DFT results

* CoCp(CO)2 adsorbed on bare Ir(111), not dissociated, surface concentration 0.98E14 cm-2: r2SCAN+rVV10 (remark: partly dissociated, with a bond stretched by over 18%; at best metastable, as a reacted form is lower in r2SCAN+rVV10) energy cost of deforming the surface to its adsorbed geometry 0.43 eV, adsorbate deformation energy 3.35 eV, interaction energy (E_int) of the distorted fragments, adsorbate and surface -6.68 eV, nonlocal dispersion contribution to the adsorption energy -0.92 eV
* electron-impact ion-pair formation of Zn⁺ and O⁻ from gas-phase ZnO: B2GP-PLYP-D3(BJ)//ωB97X-D3(BJ) (remark: not checked against measurements; the neutral has a lower form) thermodynamic threshold (T = 0 K) 8.97 eV
* H/Ru(0001) (1 ML, fcc hollow), S atom (bonded to 3 Ru of the surface) of adsorbed atomic S, coverage 0.99 × 10¹⁴ cm⁻²: RPBE ΔSCF on r2SCAN+rVV10 geometries S 2p3/2 core-level binding energy (CLBE, Fermi-level reference, aligned to one measured peak) 161.64 eV
* otherwise clean GaAs(001)-β2(2×4), reaction H* → H(g) (desorption of a radical) at a surface Ga atom at the trench's edge, a neighbouring As bears nothing, 2.55 nm² cell: r2SCAN+rVV10 length of the Ga-H bond before it breaks 1.55 Å
* Si at the Cu(111)/bilayer graphene coincidence interface, solute coverage of one atom per 0.66 nm², surface unit cells matched 12:13, relative rotation 16.1°, -1.5% and -1.5% strain on graphene: RPBE+D4 (remark: the same calculation in r2SCAN missed its lab check; an idealized interface, with no sites tried inside the graphene) change in Griffith work of interfacial separation per solute atom (Rice-Wang, negative if embrittling), solute on the copper fracture surface -0.09 eV
* the gas-phase dissociation Si(SH)2⁺ → Si(SH) + SH⁺: ωB97M-V//ωB97X-D3(BJ) (remark: not checked against measurements) D(0 K) 5.28 eV
* atomic H adsorbed on Mo(110) precovered with 5.3 C per nm², 1.12 nm² cell: r2SCAN+rVV10//rev-vdW-DF2 (remark: the same calculation in rev-vdW-DF2 missed its lab check on clean surfaces; the surface itself rearranges; the layer rearranges into a lower form than its reference) energy of formation from H₂(g) -0.96 eV, change in adsorption energy relative to the clean surface (positive = weaker binding) -0.15 eV
* intrinsic (111) stacking fault in a random A1-type Cu₀.₉₁₇Ge₀.₀₈₃ solid solution, no solute redistribution: PBEsol on r2SCAN geometries (remark: the same calculation in r2SCAN missed its lab check) stacking fault energy -11.5 mJ/m²
* Si(111) terminated with one H per outermost Si atom, etch step (*Si)SiH2Cl + H(g) → *Si• + SiH3Cl(g) (H• breaking the last Si-Si back bond), 1.15 nm² supercell: HSE06-D3(BJ)//r2SCAN+rVV10 with a CCSD(T) cluster correction (remark: this method missed its lab check on barriers; no saddle was found; semilocal DFT tends to lower or remove radicals' barriers) overall energy barrier, desorption included (largest energy rise from any state to any later state) 0.31 eV
* clean (110) facet of W, butylamine adsorbed, surface cell area 1.13 nm²: optB88-vdW//r2SCAN+rVV10 (remark: not checked against measurements) energy change on adsorption of the intact molecule (negative if bound) -1.64 eV
* amorphous SiO2 with 4.1 OH per nm², Al atom (in C3H7AlO; bonded to O, and to 3 O of the surface) of the adsorbed product of the step O-H* + O-AlMe(OiPr)* → (O)2Al(OiPr)* + CH4 (earlier: AlMe2(OiPr) monomer binds at O-H and loses Me as CH4), coverage 0.69 per nm²: r2SCAN ΔSCF on r2SCAN+rVV10 geometries (remark: its lab check passed, but had no case like this; one small patch, and a learned potential made the glass; the surface is metastable, as it has a lower form; its calibration, in a metal, may not carry over; the product may have lower forms) aluminum 2p3/2 ionisation energy referred to the adsorbate-free surface's vacuum level after calibration against a single measured line 80.48 eV
* a-InGaZnO₄ at a low density of 4.75 g/cm³, O atom (bonded to 2 Ga and 1 Zn; 3.16 Å from the defect) at interstitial H (charge +1; as a hydroxyl; nearest metals Ga at 2.4 Å, Ga at 2.6 Å, Zn at 2.7 Å, Zn at 2.9 Å and In at 3.2 Å): r2SCAN (remark: not checked against measurements; a learned potential made the glass; without the cell's charged background, about 0.2 eV higher per unit of positive charge; with the core hole its sign may differ) initial-state O 1s core-level binding energy shift relative to the O average in the defect-free film 0.31 eV, ΔE_B(O 1s, initial state) with respect to the same site in the defect-free cell 0.11 eV